First-principles data

r2SCAN on HSE06 geometries gives Mg on Al's site next to Y on Al's site in alpha-Al2O3 in R-3c (charge +2, spin 3/2, about C1 symmetry, nucleus: O with 3 Al at 1.90 to 1.95 Å, 1 O at 2.18 Å and 1 Mg at 2.41 Å, 2.79 Å from the atom with the most spin) an electric quadrupole interaction constant eQV_zz/h of O-17 of -8.48 MHz and a N↑ − N↓ in the atom's Voronoi cell of 0.564 electrons.
r2SCAN on HSE06 geometries gives a boron–gallium defect pair (BMg–GaMg) in MgO in Fm-3m (charge +1, spin 1/2, about Cs symmetry, nucleus: O with 6 Mg at 2.09 to 2.12 Å, 2.99 Å from the atom with the most spin) (remark: this charge is never the stable one) an electric quadrupole interaction constant eQV_zz/h of O-17 of 0.45 MHz and a N↑ − N↓ in the atom's Voronoi cell of 0.002 electrons.
r2SCAN on HSE06 geometries predicts that yttrium at the hafnium position (YHf) in HfSiO₄ in I4₁/amd (charge 0, spin 1/2, about C1 symmetry, nucleus: O with 1 Si at 1.64 Å and 2 Hf at 2.14 to 2.26 Å, 2.66 Å from the atom with the most spin) (remark: the defect's images may have set the spin's place) has an electric quadrupole interaction constant eQV_zz/h of O-17 of 3.19 MHz and a N↑ − N↓ in the atom's Voronoi cell of 0.016 electrons.
r2SCAN on HSE06 geometries predicts that selenium at the oxygen position (SeO) in monoclinic HfO₂ (charge +1, spin 1/2, on the O site with 3 Hf at a mean 2.08 Å, about C1 symmetry, nucleus: O with 3 Hf at 2.08 to 2.16 Å, 3.02 Å from the atom with the most spin) (remark: this charge is never the stable one) has an electric quadrupole interaction constant eQV_zz/h of O-17 of 1.64 MHz and a N↑ − N↓ in the atom's Voronoi cell of 0.028 electrons.
r2SCAN on HSE06 geometries predicts that a tin–zinc defect pair (SnGa–ZnGa) in beta-Ga₂O₃ (charge +1, spin 1/2, on the Ga site with 4 O at a mean 1.84 Å and the Ga site with 6 O at a mean 2.00 Å, about Cs symmetry, nucleus: O with 3 Ga at 1.84 to 1.92 Å, 2.78 Å from the atom with the most spin, mean of 2 alike) has an electric quadrupole interaction constant eQV_zz/h of O-17 of 6.60 MHz and a N↑ − N↓ in the atom's Voronoi cell of 0.023 electrons.
r2SCAN on HSE06 geometries predicts that Al on Si's site next to S on O's site in α-quartz SiO2 in P3221 (charge 0, spin 1/2, about C1 symmetry, nucleus: O with 2 Si at 1.59 to 1.62 Å, 3.02 Å from the atom with the most spin) has an electric quadrupole interaction constant eQV_zz/h of O-17 of -5.04 MHz and a N↑ − N↓ in the atom's Voronoi cell of 0.032 electrons.
r2SCAN on HSE06 geometries predicts that La on Hf's site next to interstitial H in HfZrO4 in Pc (polar orthorhombic phase, Hf and Zr in alternate (001) planes, charge -1, spin 1/2, about C1 symmetry, nucleus: O with 2 Zr at 2.11 to 2.30 Å and 2 Hf at 2.13 to 2.20 Å, 2.3 Å from the atom with the most spin) (remark: this charge is never the stable one) has an electric quadrupole interaction constant eQV_zz/h of O-17 of -1.13 MHz and a N↑ − N↓ in the atom's Voronoi cell of 0.031 electrons.
r2SCAN on HSE06 geometries gives Zn on Ge's site in rutile GeO2 in P42/mnm (charge +1, spin 3/2, about C2h symmetry, nucleus: O with 3 Ge at 1.89 to 1.90 Å, 2.62 Å from the atom with the most spin, mean of 4 alike) an electric quadrupole interaction constant eQV_zz/h of O-17 of 7.04 MHz and a N↑ − N↓ in the atom's Voronoi cell of 0.047 electrons.
r2SCAN on HSE06 geometries gives cobalt at the zirconium position (CoZr) in m-ZrO₂ (charge -2, spin 3/2, about C1 symmetry, nucleus: O with 2 Zr at 1.99 to 2.01 Å and 1 Co at 2.16 Å, 2.16 Å from the atom with the most spin) an electric quadrupole interaction constant eQV_zz/h of O-17 of -0.40 MHz and a N↑ − N↓ in the atom's Voronoi cell of 0.048 electrons.
r2SCAN on HSE06 geometries predicts that an indium–indium defect pair (InSn–InSn) in rutile SnO₂ in P4₂/mnm (charge 0, spin 1, about Cs symmetry, nucleus: O with 2 Sn at 2.16 to 2.18 Å and 1 In at 2.30 Å, 3.33 Å from the atom with the most spin) has an electric quadrupole interaction constant eQV_zz/h of O-17 of -9.84 MHz and a N↑ − N↓ in the atom's Voronoi cell of 0.724 electrons.
r2SCAN on HSE06 geometries predicts that a fluorine–vacancy defect pair (FO–VO) in zircon (ZrSiO₄) (charge -2, spin 1/2, about Cs symmetry, nucleus: O with 1 Si at 1.62 Å and 2 Zr at 2.13 to 2.26 Å, 3.88 Å from the atom with the most spin, mean of 2 alike) (remark: the sign means little, as η is near 1) has an electric quadrupole interaction constant eQV_zz/h of O-17 of -2.37 MHz.
r2SCAN on HSE06 geometries gives aluminum at the yttrium position (AlY) in cubic Y₂O₃ (charge -1, spin 1/2, on the Y site with 6 O at a mean 2.28 Å, about C1 symmetry, nucleus: O with 4 Y at 2.21 to 2.37 Å, 2.37 Å from the atom with the most spin) an electric quadrupole interaction constant eQV_zz/h of O-17 of -0.90 MHz and a N↑ − N↓ in the atom's Voronoi cell of 0.054 electrons.
r2SCAN on HSE06 geometries gives a carbon–nitrogen defect pair (CN–NO) in sinoite (Si₂N₂O) (charge -1, spin 1/2, about C1 symmetry, nucleus: O with 2 Si at 1.62 to 1.63 Å, 2.81 Å from the atom with the most spin) an electric quadrupole interaction constant eQV_zz/h of O-17 of -4.81 MHz and a N↑ − N↓ in the atom's Voronoi cell of 0.022 electrons.
r2SCAN on HSE06 geometries predicts that Cu on Zn's site next to Li on Zn's site in wurtzite ZnO in P63mc (charge 0, spin 1, about Cs symmetry, nucleus: O with 1 Cu at 1.92 Å and 3 Zn at 1.98 to 2.00 Å, 1.92 Å from the atom with the most spin) has an electric quadrupole interaction constant eQV_zz/h of O-17 of 1.29 MHz and a N↑ − N↓ in the atom's Voronoi cell of 0.105 electrons.